First-principles data

WSe2, knocked-on selenium atom, 2H, bonded to 3 W, 150-atom periodic cell, 0 K, lattice optimised with r2SCAN+rVV10, four-index PKA direction [-0.18 -0.82 1 0.12], 50° from the closest bond, path 0.8 Å from the W atom lying 4.1 Å ahead, E_R = 51.4 eV (single run) by r2SCAN molecular dynamics -> number of surviving Se vacancies 1, number of surviving W vacancies 0.00, residual misplaced atom count (interstitial, shifted or anti-site) 1, number of atoms that replaced another atom of the same element 1, final displacement of the primary knock-on atom 3.2 Å